Q: What does HSE06 give for Ge substituting for Ga (next to 2 Ca, 8 Ga and 2 Ir) in CaIrGa4 (Pmma) (1 in 16)?
A: The substitution energy is 0.25 eV.

Task: estimate the r2SCAN result for cesium-site rubidium (RbCs) in rhombohedral GdCsS2 (R-3m, no. 166) (sublattice concentration 1/7) (remark: doubtful: it includes the strain energy of another functional's geometry).
Answer: substitution energy 0.00 eV

Q: What does PET-OMat-S (machine-learned potential) give for niobium-site iridium (IrNb) in monoclinic NbLaBa2O6 (C2/m, no. 12) (sublattice concentration 1/4)?
A: The substitution energy is 6.93 eV.

Task: estimate the PET-OMAD-S (machine-learned potential) result for indium-site gallium (GaIn) in cubic InCu2 (Fd-3m, no. 227) (sublattice concentration 1/8).
Answer: substitution energy 0.10 eV

Task: estimate the r2SCAN result for gallium-site germanium (GeGa) (site 2 of 3) in orthorhombic Ga4Zn3La2Mg (C222, no. 21) (sublattice concentration 1/12).
Answer: substitution energy 0.14 eV

Task: estimate the HSE06 result for aluminum-site phosphorus (PAl) in AlScO3 perovskite (Pnma, no. 62) (sublattice concentration 1/8).
Answer: substitution energy 7.26 eV

Task: estimate the PET-OMat-S (machine-learned potential) result for copper-site calcium (CaCu) in wurtzite-stannite ZnCu2SiS4 (sublattice concentration 1/8).
Answer: substitution energy -1.78 eV

Q: What does LDA give for Y substituting for Ir in MoIr3 (P63/mmc) (1 in 18) (remark: doubtful: it includes the strain energy of another functional's geometry)?
A: The substitution energy is 1.63 eV.

Task: estimate the SOGGA result for phosphorus-site tellurium (TeP) (site 3 of 10) in triclinic BaSi7P10 (P1, no. 1) (sublattice concentration 1/20) (remark: doubtful: it includes the strain energy of another functional's geometry).
Answer: substitution energy 1.05 eV

Q: What does PBEsol give for Se substituting for S in RbAuZnS2 (C2/m) (1 in 12)?
A: The substitution energy is 0.24 eV.

Task: estimate the r2SCAN result for aluminum-site tin (SnAl) (site 1 of 2) in rhombohedral Al3Pd4Ti (R-3m, no. 166) (sublattice concentration 1/12).
Answer: substitution energy 1.43 eV

Q: What does OFR2 give for tellurium-site selenium (SeTe) (3-fold site) in triclinic BiTeO4 (P1, no. 1) (sublattice concentration 1/8) (remark: doubtful: it includes the strain energy of another functional's geometry)?
A: The substitution energy is 1.16 eV.

Task: estimate the r2SCAN+SOC result for titanium-site vanadium in tetragonal In2Cu4TiMg (P4/mmm, no. 123) (sublattice concentration 1/4).
Answer: substitution energy 1.16 eV

Task: estimate the PBEsol result for silicon-site gold (AuSi) in hexagonal SiO2 (P6_322, no. 182) (sublattice concentration 1/12).
Answer: substitution energy 12.77 eV

Q: What does PBEsol give for In substituting for Al (8-fold site) in RuRh2Al3 (P4/mmm) (1 in 12)?
A: The substitution energy is 1.86 eV.

Q: What does r2SCAN+rVV10 give for aluminum-site indium (InAl) in tetragonal AlN (P4_2/mnm, no. 136) (sublattice concentration 1/32)?
A: The substitution energy is 3.65 eV.

Q: What does AM05 give for Ga substituting for In (6-fold site) in Ni2Ag2In5Bi (P3m1) (1 in 15) (remark: doubtful: it includes the strain energy of another functional's geometry)?
A: The substitution energy is -0.22 eV.

Q: What does HSE06 give for Pb substituting for Ga in La5Ru3Ga2 (I213) (1 in 8) (remark: doubtful)?
A: The substitution energy is 0.37 eV.

Task: estimate the MACE-MPA-0 (machine-learned potential) result for gallium-site germanium (GeGa) in tetragonal Ga3MnBa (P4/mmm, no. 123) (sublattice concentration 1/18).
Answer: substitution energy 0.01 eV

Q: What does r2SCAN+rVV10 give for a substitutional zirconium impurity (ZrAg) in 3C-Ag (sublattice concentration 1/27) (remark: doubtful)?
A: The substitution energy is 0.62 eV.

Q: What does HSE06 give for Mn substituting for Nb in NbIr (P4/mmm) (1 in 16)?
A: The substitution energy is 1.84 eV.

Q: What does PBEsol give for ruthenium-site iron (FeRu) (8-fold site) in rhombohedral Al4CoRhRu2 (R3m, no. 160) (sublattice concentration 1/8)?
A: The substitution energy is 0.75 eV.

Task: estimate the optB88-vdW result for tantalum-site titanium (TiTa) (site 2 of 7) in orthorhombic ordered Ta0.9375Nb0.0625 (Cmmm, no. 65) (sublattice concentration 1/45) (remark: doubtful: it includes the strain energy of another functional's geometry).
Answer: substitution energy 0.16 eV

Q: What does r2SCAN give for gallium-site tin (SnGa) (5-fold site) in orthorhombic Ga3K (F222, no. 22) (sublattice concentration 1/18)?
A: The substitution energy is 0.65 eV.

Q: What does PBEsol give for Pd substituting for Cu in Ti2CuSn (P4/mmm) (1 in 8)?
A: The substitution energy is -0.89 eV.

Q: What does HSE06 give for zinc-site gallium (GaZn) in monoclinic ZnRu2La6 (C2/m, no. 12) (sublattice concentration 1/4) (remark: doubtful: it includes the strain energy of another functional's geometry)?
A: The substitution energy is -0.57 eV.

Task: estimate the r2SCAN+SOC result for hafnium-site tantalum (TaHf) (13-fold site) in monoclinic Pd4Hf3Ge2Si2 (C2/m, no. 12) (sublattice concentration 1/9) (remark: doubtful: it includes the strain energy of another functional's geometry).
Answer: substitution energy 1.70 eV

Q: What does SevenNet-0 (machine-learned potential) give for nitrogen-site oxygen (ON) (site 1 of 6) in trigonal In2Sc3YN6 (P3m1, no. 156) (sublattice concentration 1/24)?
A: The substitution energy is -2.40 eV.

Task: estimate the PBEsol result for silicon-site lead (PbSi) (4-fold site) in orthorhombic Rh4TiLa2Si3 (C222, no. 21) (sublattice concentration 1/9).
Answer: substitution energy 1.66 eV

Task: estimate the GAM result for oxygen-site silicon (SiO) (next to 1 Ir) in tetragonal IrBa2O4 (I4/mmm, no. 139) (sublattice concentration 1/20) (remark: doubtful: it includes the strain energy of another functional's geometry).
Answer: substitution energy 5.92 eV

Task: estimate the SCAN+rVV10 result for tin-site lead (PbSn) in orthorhombic ordered Sn0.25Ge0.375Si0.375 (Amm2, no. 38) (sublattice concentration 1/8) (remark: doubtful: it includes the strain energy of another functional's geometry).
Answer: substitution energy 0.52 eV

Q: What does PET-OMat-S (machine-learned potential) give for phosphorus-site silicon (SiP) in triclinic GaIn2PAs2 (P1, no. 1) (sublattice concentration 1/6)?
A: The substitution energy is 1.28 eV.